Computed values

WO2 (P21/c) was studied in r2SCAN+U, where its heat of formation equals -1.8 eV/atom. Measurements on WO2 (P21/c) find a formation enthalpy of -2.038 eV/atom (298 K). Within HSE06+D3, tetragonal Al7P8S32Tl (P-4) is found to have a heat of formation of -0.6 eV/atom. monoclinic CdLa2NiO6 (P21/c) was studied in HSE06, where its calculated energy gap equals 2.3 eV. Within SCAN, SO3 (P212121) is found to have a calculated minimum direct band gap of 6.25 eV. Within r2SCAN+rVV10, La2PtAs2 (P63/mmc) is found to have a heat of formation of -1.6 eV/atom. SrCaY2Sc4Si4S4 (P21/m) was studied in r²SCAN, where its V/N equals 20 Å^3/atom. Within r2SCAN+rVV10, the (100) surface of AgCl (F-43m) (another cut) (remark: may be polar) is found to have an E_surf of 1.1 J m-2. Within r²SCAN, cubic N8Ti7 (Fm-3m) is found to have a magnetic moment of 0.0 μB per atom. Within HSE06, Ba15CuW7ReO40 (Cm) is found to have a calculated energy gap of 2.4 eV. InGa3(BO3)4 (R-3) was studied in HSE06, where its calculated energy gap equals 5.8 eV. monoclinic Cu4Mg4NiO9 (Cm) was studied in HSE06, where its heat of formation equals -1.7 eV/atom. Within r²SCAN, rhombohedral F2N3ThY3 (R3m) is found to have a crystal density of 7.15 g/cc, a formation energy ΔEcp relative to the most competing phases of 107 meV per atom, a cohesive energy of 6.33 eV/atom and a DOS at the Fermi level of 0.17 per eV per atom. Within r²SCAN, monoclinic AlCoLaO6Y (Pc) is found to have a crystal density of 6.41 g/cc, a formation energy ΔEcp relative to the most competing phases of 36 meV per atom and a cohesive energy of 6.42 eV/atom. tetragonal BaCuO2 (P42/mmc) was studied in r2SCAN+U, where its heat of formation equals -1.9 eV/atom. rhombohedral Ge4O12Sn3Ti (R-3) was studied in r²SCAN, where its crystal density equals 4.84 g/cc, its formation energy ΔEcp relative to the most competing phases equals 25 meV per atom and its cohesive energy equals 5.06 eV/atom. Within r²SCAN, tetragonal La2Ru (P42/mnm) is found to have a V/N of 32 Å^3/atom. monoclinic Cs6Ga4Mo3Te14W3 (Cm) was studied in r2SCAN+rVV10, where its crystal density equals 5.89 g/cc, its cohesive energy equals 3.82 eV/atom and its DOS at the Fermi level equals 0.092 per eV per atom. HgSn4Se4 (C2/m) was studied in r2SCAN+rVV10, where its calculated energy gap equals 0.8 eV. The (011) surface of Mg3Ni4P4 (Immm) (no spin) was studied in r²SCAN, where its work function equals 4.3 eV. orthorhombic F5V (Pnma) was studied in derived from HSE06, and from the study of self-trapping (r2SCAN+rVV10, with the carrier's self-interaction removed), with any spin-orbit correction, where its calculated electron polaron level relative to the valence band maximum, with any spin-orbit correction to Eg equals 2.76 eV. Within r2SCAN+rVV10, monoclinic CsP3Si3 (C2/m) is found to have a heat of formation of -0.4 eV/atom. rhombohedral BO3Pb (R-3) was studied in r²SCAN, where its modulus of rigidity (G) equals 41 GPa and its Young's modulus (Y) equals 109 GPa. Within r2SCAN+rVV10, hexagonal Ac5Ge3 (P63/mcm) is found to have a crystal density of 8.20 g/cc, a formation energy ΔEcp relative to the most competing phases of 61 meV per atom, a cohesive energy of 4.63 eV/atom and a DOS at the Fermi level of 0.71 per eV per atom. monoclinic AlIr2La2 (C2/c) was studied in r²SCAN, where its magnetic moment equals 0.0 μB per atom.